Simulation summary

We ran rev-vdW-DF2 on *CH2CHCHCH → *CH2CHCCH + *H over Rh(100) and found that its breaking C-H bond distance at the TS is 1.54 angstrom, its magnitude of the imaginary frequency at the transition state in the rigid-slab approximation is 744 cm^-1, its net adsorbate charge at the transition state from Bader analysis is -0.39 e and its zero-point energy correction to the forward activation energy is -0.16 eV.
We ran rev-vdW-DF2 on the reaction MoCp(CO)2(NO)* + O* → Mo(cyclo[CCHCHCHCH])(CO)2(NO)* + OH* on Mo(321) precovered with 10.8 O per nm² (in-plane cell area 1.67 nm²) and found that its breaking C-H bond distance at the TS is 1.61 angstrom, its transition-state H–O distance for the bond being formed is 1.22 angstrom, its magnitude of the imaginary frequency at the transition state in the rigid-slab approximation is 1463 cm^-1, its net adsorbate charge at the transition state from Bader analysis is -3.76 e and its zero-point energy correction to the forward activation energy is -0.19 eV.
When c-[CH(O)CHCHCHCHCH]* + O* → c-[CCHCHCH(O)CHCH]* + OH* on Ir(100) is calculated with rev-vdW-DF2 (remark: the barrier may be too low, as DFT didn't follow the whole path), the breaking C-H bond distance at the TS is 1.63 angstrom, the transition-state H–O distance for the bond being formed is 1.13 angstrom, the magnitude of the imaginary frequency at the transition state in the rigid-slab approximation is 632 cm^-1, the net adsorbate charge at the transition state from Bader analysis is -1.31 e and the zero-point energy correction to the forward activation energy is -0.17 eV.
When the reaction Ru(chd)(CO)3* → Ru(cyclo[CH2CHCHCHCHCH])(CO)3* + H* on Ru(10-15) precovered with 11.8 H per nm² (1.69 nm² cell, chd: 1,3-cyclohexadiene) is calculated with rev-vdW-DF2, the breaking C-H bond distance at the TS is 1.71 angstrom, the magnitude of the imaginary frequency at the transition state in the rigid-slab approximation is 647 cm^-1, the net adsorbate charge at the transition state from Bader analysis is -1.27 e and the zero-point energy correction to the forward activation energy is -0.26 eV.
When adsorbed CH3CHCH2 → adsorbed CH3CCH2 + adsorbed H on η2-CuAl(001) with Al/Cu termination, lattice axes labelled so that b < c < a is calculated with rev-vdW-DF2, the breaking C-H bond distance at the TS is 1.96 angstrom, the magnitude of the imaginary frequency at the transition state in the rigid-slab approximation is 493 cm^-1, the net adsorbate charge at the transition state from Bader analysis is -1.54 e and the zero-point energy correction to the forward activation energy is -0.17 eV.